Computed values

With r2SCAN+rVV10, we obtain for C₈H₁₀N₄ [P2₁/c, no. 14] an electron occupation of the 2p subshell per carbon atom of 2.7, an occupied C 2p band center relative to the valence band maximum of -4.94 eV, an electron occupation of the 1s subshell per hydrogen atom of 0.6, an occupied H 1s band center relative to the valence band maximum of -6.52 eV, an electron occupation of the 2p subshell per nitrogen atom of 4.1 and an occupied N 2p band center relative to the valence band maximum of -3.90 eV.
With r2SCAN+rVV10, we obtain for LiRbTeI₆ [P312, no. 149] a distance to the convex hull of 67 meV atom⁻¹, a cohesive energy of 2.25 eV per atom, a mass density of 4.17 g/cm³ and a formation energy with SOC of -0.716 eV per atom.